Computed values

The reaction [C6H9]* + RuO4 → [C6H9]O2RuO2* at a full inhibitor layer of 1-hexyne (bound by BuCCH → C6H9* + ½ H2; 5.6 per nm²) on bare TiN(100) slab (1.78 nm² supercell, gas pressure 10 Pa) was studied in transition-state theory on r²SCAN+rVV10 (remark: not checked against measurements; from a constrained structure, not a true saddle; its electronic state is in doubt; other bonds change too; the adsorbed precursor is ionized, so this holds only at about one per cell; the rate leaves out the wait in a deeper state, so may be far too fast; the top may be a constrained point on the way into the layer; with estimated vibrations), where its Arrhenius Ea of the reaction from the adsorbed state at 250 °C equals 0.18 eV, its base-10 logarithm of the Arrhenius A factor for reaction from the adsorbed precursor state in s⁻¹ at 250 °C equals 12.1 and its log10 of the rate constant from the adsorbed state in s⁻¹ at 250 °C equals 10.4.

The reaction C2F3O2* + H2O → CF3COOH + OH* at a full inhibitor layer of CF3COOH (bound by CF3COOH + OH* → C2O2F3* + H2O; 4.2 per nm²) on amorphous HfO2 film surface with an areal OH density of 6.7/nm² (1.19 nm² supercell, gas pressure 10 Pa) was studied in transition-state theory on ωB97M-V//r²SCAN+rVV10 (remark: r2SCAN+rVV10 missed its lab check on layers' densities and losses; a higher saddle may lie on the way; one patch of a glass that a learned potential made), where its Arrhenius Ea of the reaction from the adsorbed state at 250 °C equals 1.65 eV, its log10 of the rate constant from the adsorbed state in s⁻¹ at 250 °C equals -3.3, its log kb (base 10, backward reaction, s⁻¹) at 250 °C equals 11.7 and its base-10 logarithm of the reactive sticking coefficient, 250 °C equals -9.3.

Within transition-state theory on r²SCAN+rVV10, the reaction Mo(C6H6)(C6H6·H)* + H2 → Mo(C6H6·H)(H2)* + C6H6 (with the co-reactant's H-H bond parted) on methylated amorphous SiO2 (a model of SiOCH), with 2.8 Si-CH3 and 1.4 OH per nm², carrying the product of O-H* + Mo(C6H6)2 → O-Mo(C6H6)(C6H6·H)* (1.45 nm² supercell, gas pressure 10 Pa) (remark: not checked against measurements; a lower path may exist; one patch of a glass that a learned potential made; the slab may have a lower form) is found to have an Arrhenius Ea of the reaction from the adsorbed state at 250 °C of 0.78 eV, a base-10 logarithm of the Arrhenius A factor for reaction from the adsorbed precursor state in s⁻¹ at 250 °C of 11.2, a log10 of the rate constant from the adsorbed state in s⁻¹ at 250 °C of 3.7 and a base-10 logarithm of the reactive sticking coefficient, 250 °C of -9.2.

The reaction [C3H2N2]H* + Hf(NMe2)4 → [C3H2N2]Hf(NMe2)3* + HNMe2 (Hf(NMe2)4 = tetrakis(dimethylamido)hafnium) at a full inhibitor layer of imidazole (bound by imidazole → C3H3N2* + ½ H2; 6.1 per nm²), less one molecule per cell, on bare W(110) surface (1.48 nm² supercell, gas pressure 10 Pa) was studied in transition-state theory on r²SCAN+rVV10 (remark: not checked against measurements; with estimated vibrations), where its Arrhenius Ea of the reaction from the adsorbed state at 250 °C equals 1.16 eV, its base-10 logarithm of the Arrhenius A factor for reaction from the adsorbed precursor state in s⁻¹ at 250 °C equals 8.5, its log10 of the rate constant from the adsorbed state in s⁻¹ at 250 °C equals -2.6, its log kb (base 10, backward reaction, s⁻¹) at 250 °C equals 8.6 and its base-10 logarithm of the reactive sticking coefficient, 250 °C equals -11.2.

The reaction [C8H17S]* + Ru(tmm)(CO)3 → [C8H17S]Ru(tmm)(CO)2* + CO (Ru(tmm)(CO)3 = tricarbonyl(trimethylenemethane)ruthenium) at a full inhibitor layer of 1-octanethiol (bound by OctSH → C8H17S* + ½ H2; 5.7 per nm²) on bare Ru(0001) surface (1.57 nm² supercell, gas pressure 10 Pa) was studied in transition-state theory on optB88-vdW//r²SCAN+rVV10 (remark: not checked against measurements; from a constrained structure, not a true saddle; with estimated vibrations), where its Arrhenius Ea of the reaction from the adsorbed state at 250 °C equals 3.85 eV, its log10 of the rate constant from the adsorbed state in s⁻¹ at 250 °C equals -24.6 and its base-10 logarithm of the reactive sticking coefficient, 250 °C equals -39.2.

The reaction Co(CO)3(NO) → Co(CO)2(NO)* + CO* at a full inhibitor layer of aniline (bound by aniline → C6H6N* + ½ H2; 5.4 per nm²), less one molecule per cell, on bare Cu(111) (1.48 nm² cell, gas at 10 Pa) was studied in transition-state theory on rev-vdW-DF2//r²SCAN+rVV10 (remark: not checked against measurements; the top may be a constrained point on the way into the layer; with estimated vibrations), where its Arrhenius Ea of the reaction from the adsorbed state at 250 °C equals 1.75 eV, its log10 of the rate constant from the adsorbed state in s⁻¹ at 250 °C equals -4.3, its log kb (base 10, backward reaction, s⁻¹) at 250 °C equals 10.5 and its log10 of the forward turnover frequency in s⁻¹ at 250 °C, neglecting the reverse reaction equals -15.5.